First-principles data

Compound & Symmetry & Case & Functional & Remark & Surface energy σ [J m-2] \\
\hline
(110) Pd2TiHf3 surface & No. 99 & thickness t = 6.8 Å & HSE06 & doubtful: it includes the strain energy of another functional's geometry & 2.0 \\